First-principles data

Crystal	System	Method	Ge-Ge Wiberg bond order (bond to the leaving group)	IAO charge on the central Ge atom [e]	IAO partial charge of the leaving germanium atom [e]
TS2 for aqueous cleavage of the Ge-Ge bond of Ge(GeH3)(OH)2-GeH3 (germanium cluster model) by HF2⁻	3 further explicit waters, etchant at 1 mol/L, associative path; at this point: Ge-Ge breaks	ωB97M-V/SMD//B3LYP-D4	0.11	1.35	-0.38